Simulation summary

Crystal  Case  Functional  Remark  log10[uptake rate on Mo(110) / uptake rate on SiO2] at 250 °C  log10[uptake rate on Mo(110) / uptake rate on SiO2] at 400 °C  log10[uptake rate on Mo(110) / uptake rate on SiO2] at 550 °C
pair of bare Mo(110) and, as its reference, amorphous SiO2 with 4.1 OH/nm²  initial uptake of MoO2Cl2 after the inhibitor 2,2,6,6-tetramethyl-3,5-heptanedione (enol) (100 Pa; a full layer wherever it stays), P_prec = 10 Pa  transition-state theory on r2SCAN+rVV10 (no better than guessing on published processes)  this method missed its lab check on sticking probabilities; first steps on ideal surfaces, not a film's selectivity; one patch of a glass that a learned potential made; the slab has a lower form; this approach missed its lab check on selectivity; uptake on Mo(110) may be too high; uptake on SiO2 may be too low  6.2  5.8  5.5